First-principles data

Q: What does r2SCAN+rVV10 give for a free-standing (-201) film of 6 cation layers cut from β (C2/m) Ga2O3 (indexed on a 12.2 × 3.0 × 5.8 Å cell, 2×1 cell, with 1 × (O replaced by 2 Cl) on each face per 45 Å² cell) (remark: not checked against measurements)?
A: The layer-averaged bond length for cation layer 1 (layer 1 outermost, both faces averaged) is 1.950 angstrom, the layer-averaged bond length for cation layer 2 (layer 1 outermost, both faces averaged) is 1.955 angstrom and the layer-averaged bond length for cation layer 3 (layer 1 outermost, both faces averaged) is 1.933 angstrom.